r2SCAN+U with the gap of HSE06, with independent particles predicts that GdO8RbW2 in #15 has an imaginary refractive index k of the film at 248 nm of 0.01 and a film RI at 248 nm of 2.65.
r2SCAN gives Fe13Re3 in #38 a shear elastic modulus of 97 GPa and a Young's modulus of 254 GPa.
a fit to the RPA's screening (on r2SCAN's bands) gives hexagonal YGaO3 in P63cm a screening parameter of 1.43 Å⁻¹.
r2SCAN+U predicts that Al4Fe2O9 in #165 has an E_f of -2.79 eV/atom.